Calculated properties

reaction IrF* + H* → Ir* + HF* on Ir(111) by optB88-vdW//rev-vdW-DF2 (remark: this method puts whole depositions too far uphill) -> energy change of the surface reaction, each species adsorbed on its own 1.44 eV
the reaction SiBr2* → SiBr* + Br* on Si-terminated TiSi(210) (axes b < c < a) by optB88-vdW//rev-vdW-DF2 (remark: not checked against measurements) -> energy change of the surface reaction, each species adsorbed on its own -0.01 eV
Co(CH₃C(O)CHC(CH₂)O)(acac)* → Co(acac)* + CH₃C(O)CHC(CH₂)O* on the Co(0001) surface, acac: acetylacetonate by optB88-vdW//rev-vdW-DF2 (remark: this method puts whole depositions too far uphill) -> energy change of the surface reaction, each species adsorbed on its own 0.57 eV
SiI₂N(C(CH₃)(NCH₃))(CH₃)* → Me-amd* + SiI₂* on the Si-terminated CoSi₂(111) surface, Me-amd: N,N'-dimethylacetamidinate by RPBE//rev-vdW-DF2 (remark: not checked against measurements) -> energy change of the surface reaction, each species adsorbed on its own -0.08 eV
Cu₂O(100) with 5.6 bridging OH per 100 Å² (model for the native oxide on copper), reaction [C2H5O]* + Hf(NMe2)4 → NMe2* + [C2H5O]Hf(NMe2)3 (Hf(NMe2)4 = tetrakis(dimethylamido)hafnium) at a full inhibitor layer of ethanol (bound by EtOH + OH* → C2H5O* + H2O; 5.6 per nm²), less one molecule per cell,, 1.43 nm² supercell by rev-vdW-DF2//r2SCAN+rVV10 (remark: not checked against measurements; in the adsorbed product the ligand only bridges to the surface; other bonds change too) -> adsorbed-product state energy with respect to the isolated reactants 1.30 eV
clean Ru(0001), reaction [C6H6N]* + Ru(C6H6)(chd) → [C6H6N]Ru(C6H6)* + chd (Ru(C6H6)(chd) = (benzene)(1,3-cyclohexadiene)ruthenium) at a full inhibitor layer of aniline (bound by aniline → C6H6N* + ½ H2; 1.9 per nm²), 1.57 nm² supercell by rev-vdW-DF2//r2SCAN+rVV10 (remark: not checked against measurements; a spectator ligand has slipped on or left its metal) -> reaction energy to the fully separated products, referenced to the separated reactants 0.04 eV
surface reaction SiO_ads → O_ads + Si_ads on the mixed Co–Si termination of CoSi(100) by RPBE//rev-vdW-DF2 (remark: not checked against measurements) -> energy change of the surface reaction, each species adsorbed on its own 0.50 eV
bond scission in adsorbed SiH₃OC(CH₃)(CHC(CH₃)(O)) yielding the adsorbates SiH₂OC(CH₃)(CHC(CH₃)(O)) and H on the Si-terminated (011) facet of PtSi (cell edges b < a < c) by r2SCAN+rVV10//rev-vdW-DF2 (remark: not checked against measurements; a lower, chelated state may have been missed) -> energy change of the surface reaction, each species adsorbed on its own -1.05 eV
cleavage of one H atom from adsorbed HCN to form CN* and H* on the Sc/Si termination of ScSi(010) (axes chosen so that c < a < b) by optB88-vdW//rev-vdW-DF2 (remark: not checked against measurements; the program warned about an electronic state) -> energy change of the surface reaction, each species adsorbed on its own -0.64 eV
Ir(CH₂CHCH₂)₂(CH₂CHCH)* decomposition to Ir(CH₂CHCH₂)₂* + CH₂CHCH* on an Si-terminated IrSi(011) slab with axes labelled so that b < a < c by RPBE//rev-vdW-DF2 (remark: this method puts whole depositions too far uphill) -> energy change of the surface reaction, each species adsorbed on its own -0.68 eV
Si(100)-(2×1) with one Si–OH and one Si–H per dimer and all Si–OH sites along the same edge of the row, reaction O-H* + MoO2Cl2 → O-MoO2Cl* + HCl at a full inhibitor layer of (dimethylamino)trimethylsilane (bound by SiMe3(NMe2) + H* → SiC3H9* + C2H7N; 3.4 per nm²), less one molecule per cell,, 1.18 nm² supercell by HSE06-D3(BJ)//r2SCAN+rVV10 (remark: not checked against measurements) -> reaction energy to the fully separated products, referenced to the separated reactants -0.55 eV
OH-terminated amorphous SiO₂ (4.1 OH nm⁻²), reaction C3H9OSi* + H* → C3H10OSi at a full inhibitor layer of (diethylamino)trimethylsilane (bound by SiMe3(NEt2) + H* → SiC3H9* + C4H11N; 2.8 per nm²), 1.45 nm² supercell by ωB97M-V//r2SCAN+rVV10 (remark: r2SCAN+rVV10 missed its lab check on layers' densities and losses; one patch of a glass that a learned potential made; the slab has a lower form) -> reaction energy excluding product desorption 1.45 eV, ΔE_rxn to the separated products 2.17 eV, energy cost of desorbing the volatile by-product 0.72 eV
amorphous silicon oxycarbide with 9% C and no H (modelled as Si42C10O64), reaction Si-O + H2O → Si-OH + H-O of one molecule with one Si-O bond, mean over 3 typical bonds by rev-vdW-DF2 on r2SCAN+rVV10 geometries (remark: the same calculation in r2SCAN+rVV10 missed its lab check on reaction energies; the glass is a bond-switching model; at some sites the attacked bond doesn't fully break) -> reaction energy ΔE referenced to the isolated molecule and the bare glass, negative if favorable 0.50 eV
amorphous Si3N4 with 4.3 NH2 and 4.3 NH per nm², reaction N-H* + Hf(MeCp)2Me(OMe) → N-Hf(MeCp)2Me* + MeOH (Hf(MeCp)2Me(OMe) = methoxo(methyl)bis(methylcyclopentadienyl)hafnium) at a full inhibitor layer of acetylacetone (enol) (bound by Hacac + NH2* → C5H7O2* + NH3; 3.4 per nm²), less one molecule per cell,, 1.16 nm² cell by r2SCAN+rVV10 (remark: not checked against measurements; a spectator ligand has slipped on or left its metal; its edge-sharing tetrahedra may be unusually reactive; one patch of a glass that a learned potential made; the slab has a lower form) -> adsorbed-product state energy with respect to the isolated reactants 2.32 eV
hydroxylated monoclinic ZrO2(-111), with 4.5 bridging OH per nm², reaction [C4H10O3P]H* + MoO2Cl2 → [C4H10O3P]MoOCl2(OH)* at a full inhibitor layer of butylphosphonic acid (bound by BuPO3H2 + OH* → PC4H10O3* + H2O; 4.5 per nm²), less one molecule per cell,, 1.33 nm² cell by r2SCAN+rVV10 (remark: not checked against measurements; a chelated product may be lower; the reference layer relaxed to a lower form) -> adsorbed-product state energy with respect to the isolated reactants -0.17 eV
CH₃CH₂CH₂C* → CH₃CH₂CHC* + H* on Al/Rh-terminated RhAl(110) by optB88-vdW//rev-vdW-DF2 (remark: not checked against measurements) -> energy change of the surface reaction, each species adsorbed on its own -0.19 eV
the reaction Rh(C2H4)* → Rh* + C2H4* on Si-terminated MnP-type RhSi(011) (axes b < a < c) by rev-vdW-DF2 (remark: this method puts whole depositions too far uphill) -> energy change of the surface reaction, each species adsorbed on its own 0.56 eV
surface decomposition of HN(CH₃)₂* to N(CH₃)₂* + H* on the Si termination of tetragonal-phase WSi₂(112) by rev-vdW-DF2 (remark: not checked against measurements) -> energy change of the surface reaction, each species adsorbed on its own -0.45 eV
the reaction Ta(N(CH3)2)5(NH)* → Ta(N(CH3)2)4(NH)* + N(CH3)2* on N-terminated ε-TaN(10-11) by rev-vdW-DF2 (remark: this method puts whole depositions too far uphill) -> energy change of the surface reaction, each species adsorbed on its own -2.70 eV
bare W(110), reaction WCl5 → WCl4* + Cl* at a full inhibitor layer of bis(dimethylamino)dimethylsilane (bound by SiMe2(NMe2)2 → SiC4H12N* + C2H6N*; 1.3 per nm²), less one molecule per cell,, 1.48 nm² cell by optB88-vdW//r2SCAN+rVV10 (remark: not checked against measurements; other bonds change too) -> adsorbed-product state energy with respect to the isolated reactants -6.82 eV
hexagonal La₂O₃(0001) hydroxylated to 10.0 OH/nm², reaction OH* + EtSH → SEt* + H2O (surface group's replacement), 1.20 nm² surface cell by ωB97M-V//r2SCAN+rVV10 (remark: not checked against measurements; the product isn't quite the equation's) -> reaction energy with both reactants and products at infinite separation -0.25 eV, energy of reaction from isolated reactants to adsorbed products, before any product desorbs -0.76 eV, energy needed to release the adsorbed product into the gas phase 0.51 eV
surface decomposition of SiBr₂Cl₂* to SiBr₂Cl* + Cl* on the Si termination of Mo₅Si₃(110) by optB88-vdW//rev-vdW-DF2 (remark: not checked against measurements) -> energy change of the surface reaction, each species adsorbed on its own -1.60 eV
*CH₃CH → *CH₃ + *CH on the Si-terminated (101̄2) facet of TaSi₂ by rev-vdW-DF2 (remark: not checked against measurements) -> energy change of the surface reaction, each species adsorbed on its own -0.46 eV
amorphous Al2SiO5, reaction Si-O + HF → Si-F + H-O of one molecule with one Si-O bond, mean over 3 typical bonds by r2SCAN+rVV10 (remark: this method missed its lab check on reaction energies; a learned potential made the glass; the search is unsure in glasses with a metal; at some sites it includes a lasting rearrangement of the glass) -> reaction energy ΔE referenced to the isolated molecule and the bare glass, negative if favorable -0.06 eV